DFT results

| Formula | Space group | System | experiment | Theory | Remark | Electron affinity [eV] |
|---|---|---|---|---|---|---|
| zinc-blende indium monoantimonide | F-43m | (110) facet, 18.2 Å slab | electron affinity = 4.59 eV (single crystal, (110) face, photoelectric threshold minus gap) | r2SCAN | - | 4.08 |
| ilmenite lithium metaniobate | - | (0001) facet, 9.4 Å slab | LiNbO3 (R3c): electron affinity = 1.5 eV | PBEsol | - | 2.71 |
| α-cristobalite SiO2 | P41212 | (001) surface, 10.7 Å film | SiO2 (amorphous): electron affinity = 0.9 eV (300 K, approximate) | HSE06 | - | 4.06 |
| ordered AlP0.2As0.8 | R3m | (11-20) facet, 6.0 Å slab | - | PBE+D3 | - | 4.95 |
| rhombohedral sodium metaniobate | R3c | (11-20) facet, 5.5 Å slab | - | BLYP | - | 2.10 |
| Cu3In2AlO6 | C2/m | (100) facet, 7.1 Å slab | - | LDA | - | 5.91 |
| columbite titanium(IV) oxide | - | (001) facet, 4.9 Å slab | TiO2 (phase not stated): electron affinity = 3.9 eV | LDA+U | - | 4.33 |
| lead monoselenide | Cmcm | two-dimensional (2D) nanosheet, 2-layer slab | PbSe (Fm-3m): electron affinity = 4.2 eV | LDA | - | 3.56 |
| ordered GaP0.5As0.5 | P3m1 | (11-20) facet, 5.9 Å slab | - | PBEsol | - | 4.61 |
| AlBSb2 | R3m | (11-20) surface, 8.0 Å film | - | r2SCAN | - | 4.36 |
| Li2PtF6 | P42/mnm | (001) surface, 4.6 Å film | - | PBEsol | - | 4.36 |
| sphalerite-type cadmium(II) telluride | - | (110) facet, 9.4 Å slab | CdTe (F-43m): electron affinity = 4.28 eV (p-type) | LDA | - | 4.31 |
| InAl2Sb3 | I-4m2 | (100) facet, 6.7 Å slab | - | HSE06 | - | 4.55 |
| Ba2LaTaO6 | C2/m | (010) facet, 12.1 Å slab | - | RPBE | - | 2.44 |
| indium(II) telluride | R3m | two-dimensional (2D) nanosheet, 3-layer slab | - | HSE06@PBE | doubtful | 3.87 |
| bismuth oxyselenide | I4/mmm | (101) facet, 11.1 Å slab | - | revPBE | - | 2.98 |